Simulation summary

- AlH2I* → AlHI* + H* step on the (101) face of Al/Cu-terminated θ-CuAl2: harmonic transition-state theory on optB88-vdW//rev-vdW-DF2 (remark: the same calculation in rev-vdW-DF2 missed its lab check on barriers) log10 of the rate constant of the forward reaction in s⁻¹ at 200 °C 11.1, log10 of the rate constant of the forward reaction in s⁻¹ at 300 °C 11.4, log10 of the rate constant of the forward reaction in s⁻¹ at 400 °C 11.6, log10 kb (s⁻¹ per site, unit coverages) at 300 °C 10.0, log10 of the fraction of gas-phase collisions with the surface that lead to reaction at 300 °C 0.0
- reactant adduct in the vapor-phase protolysis step Nb(OH)2Cl3 + H2O → Nb(OH)3Cl2 + HCl, spin multiplicity 1: ωB97X-D3(BJ) Nb-Cl bond length (bond that breaks during the reaction) 2.35 Å, Nb–Cl Mayer BO (bond cleaved in the reaction) 0.99, H-O bond length (bond that breaks during the reaction) 0.97 Å, H–O Mayer BO (bond cleaved in the reaction) 0.94, Nb–O separation for the bond created by the reaction 2.35 Å, Mayer bond order (MBO) of the Nb–O bond created during the reaction 0.34
- H-covered diamond(111), neutral P atom on C's site, in-plane supercell area of 0.88 nm²: r2SCAN+rVV10 (remark: a carrier lies partly on the slab's underside; a state is metallic, and so sensitive to the k-mesh) change in the cell's outward dipole (with P in the second atomic layer, from the slab with P in the eighth atomic layer) -0.41 e Å, change in the cell's outward dipole (with P in the third atomic layer, from the slab with P in the eighth atomic layer) -0.21 e Å, change in the cell's outward dipole (with P in the fourth atomic layer, from the slab with P in the eighth atomic layer) -0.18 e Å
- Al2Sc in Fd-3m, #227, self-supporting film (orientation (111), thickness 2.84 nm), 25-atomic-layer slab, both surfaces Al-terminated, unrelaxed spacing of 1.64 Å to the subsurface Sc layer, T = 300 K, transport along [1-21]: PBEsol on rescaled r2SCAN geometries (remark: not checked against measurements) G_ball/W 15.3 G₀/nm, ballistic conductance per unit cross-sectional area 0.420 ×10¹⁵ S/m², Sharvin conductance per unit area relative to the bulk value 0.768, conductivity relative to bulk at the same constant relaxation time 0.633
- B adatom on Al(110): r2SCAN+rVV10 d(ad–Al), shortest, most stable site 2.17 Å, elevation above the unadsorbed surface's outermost atom at the energetically lowest site 0.59 Å, Bader charge at the most stable site -3.24 e, absolute value of the Hirshfeld-projected spin moment on the adatom, most stable site 0.00 μ_B
- reaction Ti(Cp)* → Ti* + (Cp)* on Si/Ti-terminated Ti5Si3(0001): harmonic transition-state theory on optB88-vdW//rev-vdW-DF2 (remark: the same calculation in rev-vdW-DF2 missed its lab check on barriers; the program warned about an electronic state) log10 kb (s⁻¹ per site, unit coverages) at 300 °C 7.0
- interstitial H near the interface of ZrO2/SiO2 on Si(001), 1.3 Å into the amorphous SiO2 from interface 1, the upper (001) face of Si against SiO2, bonded to 1 O at charge +1, bonded to 1 Si at charge -1: DFT-HSE06 (remark: one site in one model; its rebonding leaves an atom further out short of a bond; not converged with the cell's size; its depth differs with its charge; this method missed its lab check) effective correlation energy U (negative for negative-U behavior), charge state 0 0.11 eV
- Si0.5Ge0.5(100) with OH bonded to each dimer's Si and H bonded to its Ge, alternating from side to side along the dimer row, those unreacted O-H bonds that were held in place (1 per cell) around the step O-H* + MoO2Cl2 → O-MoO2Cl* + HCl, in-plane cell area of 1.2 nm²: finite-field PBEsol (remark: not checked against measurements; one random arrangement of the alloy; each bond is taken as a local mode) summed IR stretch intensity (before the step, E ⊥ surface) 18 km/mol
- cubic diamond (carbon), substitutional chromium impurity, ground-state structure at each charge state q: DFT-HSE06 thermodynamic transition level ε(0/-1) relative to the valence band maximum at a hydrostatic volumetric strain of -1.5% 4.120 eV, thermodynamic transition level ε(0/-1) relative to the valence band maximum at a hydrostatic volumetric strain of +1.5% 4.096 eV, charge transition level ε(0/-1) relative to the VBM at -2% biaxial strain in the (001) plane, most favorable defect orientation 3.883 eV, charge transition level ε(0/-1) relative to the VBM at +2% biaxial strain in the (001) plane, most favorable defect orientation 3.753 eV, (0/-1) charge transition level above the VBM at -1% strain under uniaxial stress along [110], most favorable defect orientation 4.038 eV, (0/-1) charge transition level above the VBM at +1% strain under uniaxial stress along [110], most favorable defect orientation 4.025 eV
- atomic Cl adsorbed on Si-terminated CoSi2(111) precovered with 0.7 iPr-dad per nm², 1.49 nm² cell, iPr-dad: 1,4-diisopropyl-1,4-diazabutadiene: r2SCAN+rVV10//rev-vdW-DF2 (remark: the same calculation in rev-vdW-DF2 missed its lab check on clean surfaces) binding energy to the surface (negative if bound) -3.35 eV
- lone Ti adatom on bare anatase TiO2(101): r2SCAN+rVV10 (remark: the program warned about an electronic state) closest O separation at the diffusion saddle point (lowest-barrier hop) 1.84 Å, height above the topmost atom of the clean surface at the saddle point of the lowest-barrier hop 0.48 Å, atoms-in-molecules (AIM) charge at the saddle point of the minimum-barrier hop 1.69 e, magnitude of the adatom's Hirshfeld spin moment at the transition state of the lowest-barrier hop 0.01 μ_B
- O vacancy close to the o-Hf0.5Zr0.5O2(100)/a-SiO2 heterointerface, 1.8 Å into the amorphous SiO2 from interface 1, total charge 0, reaction: Si-Si + HF → Si-F + H-Si: r2SCAN+rVV10 + transition-state theory with a kT/h prefactor (remark: one path at one site in one model; an end point may not be fully relaxed; may include a change elsewhere in the stack; the path dips below its end; the products have a lower arrangement; not checked against measurements) log10 of the backward rate constant in s⁻¹, including ZPE correction, at 125 °C -7.6, log10 of the backward rate constant in s⁻¹, including ZPE correction, at 400 °C 1.0